Computed values

Compound, Symmetry, System, Method, Remark, Result
hexagonal GaN, -, "nitrogen–gallium divacancy, charge +1, spin 1/2, about C1 symmetry, nucleus: Ga with 4 N at 1.93 to 1.95 Å, 1.93 Å from the atom with the most spin", r2SCAN on HSE06 geometries, the isotropic part lacks core polarization; in a test radical the isotropic part was over 25% off the all-electron value, isotropic hyperfine parameter a(⁶⁹Ga) -101 MHz; dipolar hyperfine coupling T(⁶⁹Ga) (A∥ = A_iso + 2T) 3.66 MHz
diamond-cubic Ge, -, "interstitial H paired with a substitutional S dopant, at the measured lattice, charge +1, atom: Ge with 1 H at 1.53 Å and 3 Ge at 2.42 Å, 1.5 Å from the defect", r2SCAN ΔSCF, such values missed their lab check; one k-point can split like atoms by about 0.3 eV, "E_B(Ge 2p) − E_B(Ge 2p, perfect crystal) -0.02 eV; initial-state term of ΔE_B(Ge 2p) (defective minus perfect crystal) -0.13 eV; final-state term of the Ge 2p CLS (referenced to the defect-free bulk) 0.11 eV"
the reaction CH3CH2OH* → CH3CH2O* + H* on Mo(110) precovered with 5.3 Br per nm², -, 1.12 nm² cell, RPBE//rev-vdW-DF2, "the layer rearranges into a higher form than its reference, and a lower one may exist", "forward barrier E_a,fwd, referenced to the adsorbed reactant 0.76 eV; E_a,rev (from separately adsorbed products) 1.49 eV; change in apparent activation energy relative to the clean surface, both measured from the gas phase 0.64 eV"
SiCl3 on Si-terminated HfSi(210) (b < c < a setting), -, -, rev-vdW-DF2, -, Bader charge on the adsorbate (net) -0.83 e; work function shift on adsorption at 1 adsorbate per 1.07 nm² 0.52 eV; largest harmonic frequency of the adsorbed species 494 1/cm
"HfO2:Ce (Pca2₁, Ce on 6.25% of cation sites)", -, "(111) film with ε_xx = ε_yy = +3% in the film plane, one Hf30Ce2O64 SQS supercell, homogeneous reversal via space group Pbcm, O atoms traversing the cation planes", r2SCAN+rVV10, not checked against measurements, "ΔE_sw (switching barrier) 183.3 meV per formula unit; ΔE(reversed − initial), same dopant site occupancy -9.5 meV per formula unit; spontaneous polarization P_s (half the switched charge along c) 76.3 μC/cm²; P_s along the film normal 43.0 μC/cm²"
PhSH adsorbed on amorphous SiO2 with 2.1 OSiMe3 and 2.1 OH per nm², -, "molecular adsorption, coverage 0.69 nm⁻²", r2SCAN+rVV10, "not checked against measurements; one small patch, and a learned potential made the glass", binding energy to the surface (negative if bound) -0.62 eV
the gas-phase dissociative ionization e⁻ + CrOBr2 → CrOBr⁺ + Br + 2 e⁻, -, -, CCSD(T)//ωB97X-D3(BJ), not checked against measurements; some of this molecule's thresholds have a large triples correction; spin-contaminated; a ground state's spin is unsure, thermodynamic threshold (T = 0 K) 12.16 eV
gas-phase reaction In(NMe2) → InH + MeN=CH2, -, -, r2SCAN-D4//PBE0-D3(BJ), not checked against measurements, "molar enthalpy of reaction, Δ_rH_m, at 298 K 154.5 kJ mol⁻¹"
single Cl atom on AlN(0001) whose outermost Al atoms carry OH (75%) and H2O (25%), -, surface coverage 1.00 /nm², r2SCAN+rVV10, "not checked against measurements; the slab has an unscreened polarization field; the surface is metastable, as it has a lower form; a bond of the surface opens", binding energy to the surface (negative if bound) -0.82 eV; adsorption energy referenced to half a gas-phase Cl2 molecule 0.48 eV
Ta, Im-3m, "Mn migration by the vacancy mechanism, path: the lowest for long-range travel, on Ta's site, paired with a vacancy of Ta", r2SCAN meta-GGA, the same calculation in PBEsol missed its lab check, "lowest principal value of the migration dipole tensor, P_saddle − ⟨P_ground⟩ with the ground state averaged over its orientations (positive when it dilates the lattice) 5.6 eV; ΔP_2 (ΔP_1 ≤ ΔP_2 ≤ ΔP_3), principal values of the saddle-point elastic dipole minus the orientation-averaged ground-state dipole, positive = expansive 8.6 eV; highest principal value of the activation elastic dipole tensor (saddle point minus orientation-averaged ground state, positive for expansion) 8.6 eV"
first transition state in the aqueous cleavage of the Si-C bond of Si(OH)3-CH2SiH3 (a cluster model of SiC or SiCO) by HF2⁻, -, "3 further explicit waters, etchant at 1 mol/L, associative path; at this point: Si-F forms", ωB97M-V/SMD//B3LYP-D4, -, WBI of the Si–C bond to the leaving group 0.76; central Si atomic charge (IAO) 1.81 e; IAO charge q(C) of the leaving atom -1.12 e; bond order (Wiberg) of the nascent Si–F bond 0.20
GaAs, F-43m, "Shockley partial with its Burgers vector at 90° to the dislocation line, Burgers vector 1/6⟨112⟩, line along ⟨110⟩, glide plane (111), core structure: glide set, with the double-period reconstruction, dipole array with cores 20 Å apart", r2SCAN meta-GGA, not checked against measurements, "smallest Ga-As bond distance at the As core of the dislocation 2.39 Å; largest Ga–As bond distance at the As core 2.58 Å; homonuclear As-As bond length, As core 2.51 Å"